Simulation summary

1. rhombohedral Zn$_{2}$In$_{2}$O$_{5}$ [R3m, #160], (11$\bar{2}$0)-oriented surface, slab thickness = 5.2 Å: r2SCAN meta-GGA ionisation energy 5.53 eV
2. hexagonal Zr$_{2}$NiAsP [P6$_{3}$/mmc, #194], neutral P antisite on the As site (P$_\text{As}$), 30-atom cell, μ$_{i}$ = μ$_{i}$(pure element): MACE-MPA-0 (machine-learned potential) E$_{f}$ -0.62 eV
3. Pt5SiBi [P4/mmm], neutral Pt-on-Bi antisite, 28-atom cell: r2SCAN meta-GGA (remark: doubtful: the average over energy may be far from the value at the Fermi level itself, and can even change the other way) electronic density of states near the Fermi level (within about 0.4 eV) 0.453 states/eV per atom
4. monoclinic Ba$_{2}$Cu$_{2}$O$_{3}$ [C2/m, #12], (1 0 0)-oriented surface, slab thickness = 12.9 Å: r2SCAN+D4 E$_{surf}$ 0.62 J m⁻²